{"formula": "Mg₂SnGeAs₄", "sg": "I4̄", "xc": "hybrid DFT (HSE06)", "electron effective mass [m_e]": 0.10}
{"formula": "InAl₂AsSb₂", "sg": "P3m1", "xc": "DFT (r2SCAN)", "remark": "doubtful: the gap is so narrow that the bands may be inverted", "electron effective mass [m_e]": 0.09}